Li2YSbTe2Se2 in P2/m; r2SCAN+D3(BJ)-ATM (remark: doubtful: it includes the strain energy of another functional's geometry); energy of mixing from Li2YSbTe4 and Li2YSbSe4 in the P2/m structure: 48.73 meV/atom